YAl3Te6 (space group #10), spin-unpolarized by r²SCAN+rVV10 -> volume 33 Å³/atom
LaNbS4 (space group P21/c) by r²SCAN+rVV10 -> volume 24 Å³/atom